At the MN15 level, KIn2GaI4 [P2/m] shows a calculated E$_{g}$ of 3.07 eV.

According to HSE06, YSc$_{2}$InC [#123] has a lowest zone-center optical phonon frequency (negative if imaginary) of 106.3 1/cm.

According to PBEsol, purple plague (AuAl$_{2}$) (+1% uniaxial deformation along [110]) has a DOS near E$_{F}$ (about ±0.2 eV) of 0.304 states/eV per atom, a mean Fermi speed of 10.85 10⁵ m/s, a strain energy of 0.511 meV/atom and a uniaxial tensile stress (negative in compression) of 0.956 GPa.

According to LDA, Al$_{5}$As$_{2}$Sb$_{3}$ [#166] (+2% uniaxial deformation along [0001]) has a DOS near E$_{F}$ (about ±0.2 eV) of 0.383 states/eV per atom.

At the r2SCAN level, V$_{5}$In [#65] shows an atomic volume of 14.5 Å3/atom.

According to PBEsol, TiCoNi$_{2}$ [#123] (+2% (001) biaxial strain) has a lattice parameter a of 3.572 Å, a c-axis length of 3.561 Å, a density ρ of 8.191 g/cc, an average nearest-neighbour interatomic distance of 2.522 Å, a minimum first-shell coordination distance d$_{min}$ of Ti of 2.522 Å and a maximum first-shell bond length around titanium of 2.526 Å.

At the HSE06+D3 level, WMo$_{2}$Se$_{4}$Te$_{2}$ [#156] shows a calculated E$_{g}$ of 0.91 eV.

At the MACE-MPA-0 (machine-learned potential) level, Pd$_{6}$AuCu [#123] (remark: without LO-TO splitting) shows a highest-frequency Γ mode without LO–TO splitting of 198 1/cm.

At the PBEsol level, KTlI$_{2}$ [#166] shows a B$_{0}$ of 15 GPa.

At the PBEsol level, Ba$_{2}$LaCoO$_{6}$ [#225] ((001) in-plane biaxial strain of +2%, no out-of-plane cell relaxation) shows a DOS near E$_{F}$ (about ±0.2 eV) of 0.573 states/eV per atom, a spin polarization near E$_{F}$ of -98.83 %, a largest single-site spin moment (m$_{max}$) of 1.374 Bohr magnetons, a strain energy of 10.79 meV/atom and an average of the two in-plane principal stresses (tension taken as positive) of 5.883 GPa.

According to LDA, CaCdO$_{2}$ [#123] (remark: doubtful: it includes the strain energy of another functional's geometry) has an enthalpy of formation of -2.29 eV per atom.

At the LDA level, UAsSe [#139] shows an enthalpy of formation of -0.86 eV per atom.

At the r2SCAN level, Mg$_{3}$HfTi$_{2}$Ag$_{6}$ [#65] (+1% uniaxial deformation along [100]) shows a net magnetic moment μ of 0.26 Bohr magnetons per atom.

According to PET-MAD-S 1.6 (machine-learned potential), Zr$_{2}$C [#164] has a C$_{44}$ of 41.81 GPa and a ν$_{H}$ of 0.239.

According to r2SCAN, Sn$_{2}$GeSi [#166] ((11$\bar{2}$0) in-plane biaxial strain of +2.4%, no out-of-plane cell relaxation) has a DOS near E$_{F}$ (about ±0.2 eV) of 0.114 states/eV per atom and an average of the two in-plane principal stresses (tension taken as positive) of 2.919 GPa.

According to PBEsol, MnFeAu$_{4}$Zn$_{2}$ [#123] has an enthalpy of formation of -0.05 eV per atom.